DFT results

Task: estimate the PBEsol result for the (111) surface of cubic Cs₂SnI₆ (cesium tin(IV) iodide) in Fm-3m (13.9 Å thin film).
Answer: E_vac − E_CBM 5.30 eV

Q: What does PBE+D3(BJ) give for an atomically thin sheet of monoclinic SbScTe₃ in P2/m (thickness of 3 layers) (remark: doubtful: the gap is so narrow that the bands may be inverted)?
A: The direction-averaged hole mass mh (harmonic mean) is 0.430 m_0.